Calculated properties

Calculations on F on C's site next to a vacancy of Si in 4H-SiC (space group P63mc) (4H polytype, charge +2, spin 3/2, on the hexagonal site of Si and the quasi-cubic site of C, about Cs symmetry, nucleus: C with 3 Si at 1.84 to 1.85 Å, with the most spin, mean of 3 alike) with PBEsol on HSE06 geometries (remark: a state with opposed spins is lower; not HSE06's ground state) yield an isotropic HFCC for ¹³C of 28.0 MHz, an axial component b of the carbon-13 hyperfine tensor (A∥ = a + 2b) of 19.0 MHz and a spin-up minus spin-down electron count in the atom's Voronoi cell of 0.686 electrons.

With r²SCAN on HSE06 geometries, we obtain for substitutional nitrogen in diamond (C) (charge 0, spin 1/2, about C3v symmetry, nucleus: C with 3 C at 1.48 Å, with the most spin) (remark: in a test radical the isotropic part was over 25% off the all-electron value) an isotropic HFCC for ¹³C of 232 MHz and an axial component b of the carbon-13 hyperfine tensor (A∥ = a + 2b) of 70.6 MHz.